Computed values

PBE+D3(BJ) predicts that TiMoSe$_2$Te$_2$ (P$\bar{6}$m2) (+1.6% biaxial strain in the (0001) plane) has a strain perpendicular to the (0001) plane of -0.770 %.
DFT (PBEsol) gives CoGe (R-3m) (+1% biaxial strain in the (11-20) plane, other dimensions held) an electronic density of states near the Fermi level (within about 0.2 eV) of 0.838 states/eV per atom, an avg. Fermi velocity v$_F$ of 3.447 10⁵ m/s, a spin polarisation near the Fermi level of -20.84 %, a maximum local spin moment of 0.297 μB, an E$_{strained}$ − E$_{unstrained}$ of 3.069 meV/atom and a direction-averaged in-plane stress σ$_{ip}$ (positive for tension) of 4.147 GPa.
DFT (PBEsol) predicts that HfZn$_2$Ge (P4/mmm) has a lattice constant a of 3.907 angstrom, a c-axis lattice parameter of 4.141 angstrom, a density of 10.03 g/cm3 and a nearest-neighbor distance averaged over all atoms of 2.763 angstrom.
PET-OMat-S (machine-learned potential) gives BaPSe$_3$ (P2$_1$/c) (-0.8% uniaxial strain along [001]) an E$_{strained}$ − E$_{unstrained}$ of 0.201 meV/atom and a σ$_{uniaxial}$ (tensile > 0) of -0.267 GPa.